Compound  Symmetry  Case  Method  Remark  Result
Cl/Cu(110) with 8.4 Cl atoms nm⁻² adsorbed on the originally clean surface  -  periodic surface cell, 0.72 nm² in area  RPBE//r2SCAN+rVV10  r2SCAN+rVV10 missed its lab check on level shifts  work function 5.77 eV; change in work function from the unmodified surface 1.48 eV
Ti-alloyed polar Pca2₁ Hf₀.₅Zr₀.₅O₂ with Ti on 9.38% of cation sites  -  unstressed, disorder represented by a single Zr₁₅Hf₁₄Ti₃O₆₄ quasirandom cell  LDA  not checked against measurements  mean optical permittivity 5.55
clean Si(001)-2×1  -  reaction Si2H6(g) → Si2H5* + H* (dissociative adsorption) at the two atoms of one dimer (bare Si and bare Si), 2.36 nm² cell  transition-state theory on rev-vdW-DF2//r2SCAN+rVV10  r2SCAN+rVV10 missed its lab check on barriers  log10 of the rate of crossing the barrier in s⁻¹ (from the gas at 1 Torr, per free site, 400 °C) 3.3; log10 of the rate of crossing the barrier in s⁻¹ (from the gas at 1 Torr, per free site, 600 °C) 2.8; log10 of the rate of crossing the barrier in s⁻¹ (from the gas at 1 Torr, per free site, 800 °C) 2.6; log10 of the rate of crossing the barrier in s⁻¹ (from the gas at 1 Torr, per free site, 1000 °C) 2.5; log10 of the rate constant of crossing the barrier in s⁻¹ (from the adsorbed state, 400 °C) 9.9; log10 of the rate constant of crossing the barrier in s⁻¹ (from the adsorbed state, 600 °C) 10.3
atomic B adlayer on Ir(111)  -  slab area 1.03 × 10⁻¹⁴ cm² per cell  optB88-vdW//rev-vdW-DF2  the surface itself rearranges  mean formation energy per adsorbate (13.6 per nm², against BH3(g) and H2(g)) -1.08 eV; mean formation energy per adsorbate (15.5 per nm², against BH3(g) and H2(g)) -1.08 eV; mean formation energy per adsorbate (17.4 per nm², against BH3(g) and H2(g)) -1.06 eV; mean formation energy per adsorbate (21.3 per nm², against BH3(g) and H2(g)) -1.04 eV
ullmannite-type PdSSb  P2₁3, No. 198  structure optimized with r2SCAN  r2SCAN + spin-orbit coupling  -  product ρλ of resistivity and mean free path (constant mean free path) 34.5 ×10⁻¹⁶ Ω m²
gas-phase oxidative addition of HCl to W(CO)₅ to form WHCl(CO)₅  -  -  ωB97M-V//ωB97X-D3(BJ)  this method missed its lab check on activation energies  activation enthalpy at 298 K (from separated reactants, singlet path) -29.8 kJ/mol
rutile TiO2 with 2 Sb for Ti and 2 N for O in 8 formula units  -  lowest arrangement found, stress-free, space group Cm, the ideal rutile cell's axes a ≤ b  PBEsol  the same calculation in PBEsol on the r2SCAN+rVV10 structure missed its lab check  optical permittivity along a 6.95; optical permittivity along b 6.95; optical permittivity along c 8.19
polar Pca2₁ phase of ZrO₂ with 6.25 cat.% Er and compensating vacancies on 1.56% of O sites  -  (001) epitaxial film, +2% biaxial strain, alloy modeled by one Zr₃₀Er₂O₆₃ SQS  r2SCAN+rVV10  not checked against measurements  mean static permittivity (at fixed strain) 27.5; static permittivity normal to the film (at fixed strain) 29.7; mean optical permittivity 4.97; static permittivity along the long axis a (at fixed strain) 22.2; static permittivity along b (at fixed strain) 30.5; static permittivity along the polar axis c (at fixed strain) 29.7
In₂O₃ (amorphous)  -  In atom (bonded to 5 O at 2.04 to 2.21 Å), pristine, quenched model 2  HSE06 on r2SCAN geometries  such values missed their lab check, which had only other elements; a learned potential made the glass  quadrupole coupling C_Q of ¹¹⁵In -81 MHz
beta-Si3N4  P63/m  Pt on Si's site, net spin 1 μB at charge +1 and 0 μB at charge 0  r2SCAN  such energies were too low in their lab check  vertical emission energy if radiative (electron capture at charge +1) 3.94 eV; vertical photoionization energy (hole release from charge +1) 1.05 eV
regular Zn-O bond near the a-SiO₂/a-InGaZnO₄ interface  -  0.6 Å into the amorphous SiO2 from interface 1, total charge 0, reaction: Zn-O + HF → Zn-F + H-O  r2SCAN+rVV10  one path at one site in one model; not checked against measurements  energy of the initial state relative to the neutral site alone and HF in the gas -0.41 eV; energy of the transition state relative to the neutral site alone and HF in the gas 0.71 eV; energy of the final state relative to the neutral site alone and HF in the gas 0.61 eV
h-BN  P63/mmc  interstitial H, at the measured lattice, charge -1, atom: N with 3 B at 1.42 to 1.54 Å, 2.2 Å from the defect  r2SCAN ΔSCF  such values missed their lab check  core-level N 1s binding-energy shift (relative to the perfect crystal) -1.97 eV; initial-state part of the N 1s shift (relative to the perfect crystal) -1.88 eV; final-state (screening) part of the N 1s shift (relative to the perfect crystal) -0.09 eV